{"formula": "Nb11W", "sg": "Immm, orthorhombic", "case": "neutral V_Nb defect (site 3 of 5), 36-atom simulation cell, Nb-rich chemical potentials", "xc": "GAM", "remark": "doubtful: it includes the strain energy of another functional's geometry", "energy of formation [eV]": 4.94}
{"formula": "Pt3Te8", "sg": "R-3, rhombohedral", "case": "neutral V_Te defect (2-fold site), 33-atom simulation cell, Te-rich chemical potentials", "xc": "SevenNet-0 (machine-learned potential)", "remark": "doubtful: it relaxed to a cell whose proportions differ from the given one's by over 8%", "energy of formation [eV]": 0.56}
{"formula": "Ge11Si", "sg": "P31m, trigonal", "case": "neutral Li_i defect, 72-atom simulation cell, Ge-rich chemical potentials", "xc": "optB88-vdW", "remark": "doubtful: it includes the strain energy of another functional's geometry", "energy of formation [eV]": 0.24}
{"formula": "V2AgO6", "sg": "P-1", "case": "neutral Ag vacancy, 36-atom cell, from the pure elements", "xc": "MS1", "remark": "doubtful: it includes the strain energy of another functional's geometry", "energy of formation [eV]": 1.92}
{"formula": "Zr2PtGa3", "sg": "P63/mmc, hexagonal", "case": "neutral V_Ga defect, 36-atom cell, chemical potentials of the pure elements", "xc": "PBEsol", "energy of formation [eV]": 2.17}
{"formula": "AgCuHgGeSe4", "sg": "I-4, tetragonal", "case": "neutral V_Ge defect, 32-atom cell, chemical potentials of the pure elements", "xc": "SevenNet-0 (machine-learned potential)", "energy of formation [eV]": 1.98}
{"formula": "Pt5TlP", "sg": "P4/mmm, tetragonal", "case": "neutral N_i defect, 28-atom cell, chemical potentials of the pure elements", "xc": "HSE06", "remark": "doubtful: it includes the strain energy of another functional's geometry", "energy of formation [eV]": 3.12}
{"formula": "Ag2RhCl6", "sg": "R-3, rhombohedral", "case": "neutral Rh_Ag defect, 36-atom cell, chemical potentials of the pure elements", "xc": "MACE-MPA-0 (machine-learned potential)", "remark": "doubtful: it includes the strain energy of another functional's geometry", "energy of formation [eV]": -0.93}
{"formula": "CaMg2Al2N4", "sg": "Cm, monoclinic", "case": "neutral V_Mg defect (3-fold site), 27-atom cell, chemical potentials of the pure elements", "xc": "r²SCAN", "energy of formation [eV]": 5.36}
{"formula": "SnGe5", "sg": "P21", "case": "neutral H interstitial, 24-atom cell, Sn-rich", "xc": "MACE-MPA-0 (machine-learned potential)", "energy of formation [eV]": 0.24}
{"formula": "Ga5AlAs5Sb", "sg": "Pm, monoclinic", "case": "neutral V_Ga defect (site 4 of 5), 24-atom cell, chemical potentials of the pure elements", "xc": "r2SCAN+D3(BJ)-ATM", "remark": "doubtful: it includes the strain energy of another functional's geometry", "energy of formation [eV]": 2.61}
{"formula": "InGa3Al2As6", "sg": "P1, triclinic", "case": "neutral V_As defect (site 6 of 6), 24-atom cell, chemical potentials of the pure elements", "xc": "PET-OMat-S (machine-learned potential)", "energy of formation [eV]": 3.30}
{"formula": "Al3As2Sb", "sg": "Pm, monoclinic", "case": "neutral Sb_As defect (site 3 of 4), 48-atom cell, chemical potentials of the pure elements", "xc": "r²SCAN", "energy of formation [eV]": 0.73}
{"formula": "In3NPSb", "sg": "Cm, monoclinic", "case": "neutral V_Sb defect (site 1 of 2), 36-atom cell, chemical potentials of the pure elements", "xc": "LDA", "remark": "doubtful: it includes the strain energy of another functional's geometry", "energy of formation [eV]": 0.95}
{"formula": "Y2Pd6P3", "sg": "P31m, trigonal", "case": "neutral Y_Pd defect (3-fold site), 33-atom cell, chemical potentials of the pure elements", "xc": "PET-OMAD-S (machine-learned potential)", "energy of formation [eV]": 0.10}
{"formula": "CoHfF6", "sg": "Fm-3m, cubic", "case": "neutral V_Hf defect, 32-atom cell, chemical potentials of the pure elements", "xc": "r²SCAN", "remark": "doubtful", "energy of formation [eV]": 13.51}